1. oxygen interstitial defect in a-In-Zn-O, In/Zn = 1/1, site mean: DFT-r2SCAN (remark: a learned potential made the glass; not checked against measurements; it may sooner change its charge at most sites; a lower hop is often missed; the sites that gave a value needn't be typical) lowest single-hop barrier (charge -2, the spare oxide ion moves on) 0.74 eV
2. chlorine interstitial defect in a-In-Ga-O, In/Ga = 1/2, site mean: HSE06 (relaxed in HSE06) (remark: a learned potential made the glass; not checked against measurements; a lower hop is often missed; one hop doesn't show how mobile it is) minimum Cl jump barrier, charge state -1 1.46 eV